Simulation summary

UO2(ClO4)2 (space group P-1) by hybrid DFT (HSE06) => theoretical band gap 4.33 eV
radium telluride (space group P6₃/mmc) by hybrid DFT (HSE06) => theoretical band gap 2.69 eV
calcium magnesium oxide (space group Pnma) by hybrid DFT (HSE06) => theoretical band gap 4.98 eV
EuHg₄P₁₂Te (space group P6̄) by hybrid DFT (HSE06) => theoretical band gap 0.00 eV